DFT results

crystal, system, theory, remark, Ea relative to separately adsorbed reactants [eV]
the reaction Ru(PhEt)* + O* → Ru(cyclo[C(CHCH3)CHCHCHCHCH])* + OH* on Ru(10-11), PhEt: ethylbenzene, optB88-vdW//rev-vdW-DF2, "the same calculation in rev-vdW-DF2 missed its lab check; the barrier may be too low, as DFT didn't follow the whole path", 1.23
the reaction (Cp)* + O* → cyclo[CCHCHCHCH]* + OH* on Ir(111), -, optB88-vdW//rev-vdW-DF2, the same calculation in rev-vdW-DF2 missed its lab check, 1.71
hydrogen abstraction from H2O2* by iPr-amd* yielding OOH* and HiPr-amd* on the (111) surface of copper, "HiPr-amd: N,N'-diisopropylacetamidine, iPr-amd: N,N'-diisopropylacetamidinate", rev-vdW-DF2, this method missed its lab check, 0.10
the reaction CH3C(CH2)CH2* + O* → CH3C(CH)CH2* + OH* on Mo(321), -, rev-vdW-DF2, this method missed its lab check, 1.30
surface reaction Ti(CH3)Cl3* + H* → TiCl3* + CH4* on the Si-terminated (111) surface of C54 TiSi2, -, rev-vdW-DF2, this method missed its lab check, 0.86
reaction Ti(N(CH3)2)CpN* + H* → TiCpN* + HN(CH3)2* on N/Ti-terminated TiN(100), -, r²SCAN+rVV10//rev-vdW-DF2, "the same calculation in rev-vdW-DF2 missed its lab check; the saddle is only one stage's, and another may be higher; DFT didn't follow the whole path", 1.57
reaction Rh(cod)(Cp)* + O* → Rh(cod)* + cyclo[CH(O)CHCHCHCH]* on Rh(111), "cod: 1,5-cyclooctadiene", rev-vdW-DF2, "this method missed its lab check; only an estimate, as no saddle converged", 1.01
the reaction MoI2* + H* → MoI* + HI* on Si-terminated tetragonal MoSi2(112), -, rev-vdW-DF2, this method missed its lab check; the saddle has no imaginary mode on a rigid slab; the top lies below the separated reactants or products, 1.90
the reaction NH2* + O* → NH* + OH* on Pt(111), -, r²SCAN+rVV10//rev-vdW-DF2, the same calculation in rev-vdW-DF2 missed its lab check, 1.09
surface step CH2CH* + O* → C2H2* + OH* on the (0001) face of cobalt, -, RPBE//rev-vdW-DF2, -, 0.96
the reaction Ni(dmap)2* + O* → Ni(CH3N(CH3)CH2C(CH3)O)(dmap)* + OH* on Ni(111), dmap: 1-dimethylamino-2-propoxide, RPBE//rev-vdW-DF2, -, 1.38
NiCl2* + SiCl3* → NiCl* + SiCl4* on NiSi(111) (Ni/Si termination), -, optB88-vdW//rev-vdW-DF2, the same calculation in rev-vdW-DF2 missed its lab check; a lower minimum lies just before the saddle; further bonds break past the saddle; the top lies below the separated reactants or products, 0.40